DFT results

At the r2SCAN level, CsBaPdO3 (C2/m, monoclinic) shows a cell volume per atom of 19.5 Å^3/atom.
At the r2SCAN level, Cs3GdV2O8 (P-3m1, trigonal) shows an absolute value of eQV_zz/h at the vanadium nucleus of 0.735 MHz and a max. NQR freq. (V) of 0.158 MHz.
According to r2SCAN, Hf2MnCo (Fm-3m, cubic) has a calculated E_gap of 0.00 eV.
According to r2SCAN+rVV10, YZnInTe3 (Cmcm, orthorhombic) has a principal component of the electric field gradient at the yttrium site of 2.56 ×10²¹ V/m², an Y quadrupolar asymmetry parameter ηQ of 0.52, a principal component of the electric field gradient at the zinc site of -1.86 ×10²¹ V/m², a Zn quadrupolar asymmetry parameter ηQ of 0.79, an absolute value of eQV_zz/h at the zinc nucleus of 5.48 MHz and a max. NQR freq. (Zn) of 1.50 MHz.